Task: estimate the hybrid DFT (HSE06) result for Cl on O's site next to Cl on O's site in α-Al2O3 in R-3c (charge +1, spin 1/2, about C1 symmetry, nucleus: O with 4 Al at 1.80 to 2.01 Å, 1.8 Å from the atom with the most spin) (remark: this charge is never the stable one; the sign means little, as η is near 1).
Answer: ¹⁷O quadrupolar coupling constant C_Q -1.62 MHz and electric field gradient asymmetry parameter 0.95

Q: What does r2SCAN on HSE06 geometries give for an Ir atom occupying a Hf lattice site (Ir(Hf)) in baddeleyite-type HfO₂ (charge 0, spin 1/2, about C1 symmetry, nucleus: O with 1 Ir at 2.09 Å and 3 Hf at 2.17 to 2.29 Å, 2.09 Å from the atom with the most spin)?
A: The ¹⁷O quadrupolar coupling constant C_Q is -4.18 MHz and the spin-up minus spin-down electron count in the atom's Voronoi cell is 0.043 electrons.

Task: estimate the r2SCAN on HSE06 geometries result for the F–Nb complex (Fᵢ–Nb(Zr)) in monoclinic ZrO₂ in P2₁/c (charge -2, spin 1, about C1 symmetry, nucleus: O with 2 Zr at 2.01 to 2.03 Å and 1 Nb at 2.10 Å, 2.1 Å from the atom with the most spin) (remark: the sign means little, as η is near 1).
Answer: ¹⁷O quadrupolar coupling constant C_Q 1.75 MHz